| compound | symmetry | case | theory | remark | result |
|---|---|---|---|---|---|
| orthorhombic MnMgBaTe₃ | Cmcm, #63 | - | r²SCAN+rVV10 and PBEsol+U | - | strongest IR peak position 135 cm-1; intensity of the strongest infrared line 414 km/mol; ΣI_IR 1405 km/mol; wavenumber of the highest-lying longitudinal polar phonon 241 cm-1 |
| MgRuF6 | P-31c | - | r2SCAN | without LO-TO splitting | top zone-centre optical mode 678 cm-1 |
| triclinic SiAsS | P1̄, #2 | - | r²SCAN+rVV10 | - | calculated min. direct gap 2.03 eV |
| monoclinic Ba₂GeSe₂S₂ | P2₁/m, #11 | hole transport | r²SCAN+SOC | - | thermopower at 900 K for a doping level of 1e+18 cm⁻³ 666 uV/K; thermopower at 900 K for a doping level of 1e+19 cm⁻³ 468 uV/K; thermopower at 900 K for a doping level of 1e+20 cm⁻³ 273 uV/K; thermopower at 900 K for a doping level of 1e+21 cm⁻³ 103 uV/K |
| monoclinic Ga₂Zn₃Te₆ | C2, #5 | - | r²SCAN+rVV10 | - | average volume per atom 29.3 Å3/atom |
| Zr2Pd2GaSb | I-42d | at 600 K | r2SCAN | - | phonon thermal conductivity 5.7 W/mK; κ_lat without phonon-isotope scattering 5.8 W/mK; polycrystalline lattice thermal conductivity (100 nm grain size) 3.9 W/mK; lattice component of thermal diffusivity 2.9 mm²/s; volumetric heat capacity at constant volume 2.00 MJ/(m³ K); heat-capacity-weighted anharmonic phonon linewidth as a percentage of frequency 0.94 |
| chalcopyrite AlAgTe₂ | - | hole transport | HSE06+SOC | - | largest ratio of power factor to scattering time at 300 K 6.3 ×10¹⁰ W/(m K² s); largest ratio of power factor to scattering time at 600 K 21 ×10¹⁰ W/(m K² s); largest ratio of power factor to scattering time at 900 K 35 ×10¹⁰ W/(m K² s) |
| AgAuO2 | P21/c | - | HSE06+SOC | - | 900 K conductivity-to-relaxation-time ratio (undoped) 0.00011 ×10¹⁸ per Ω m s |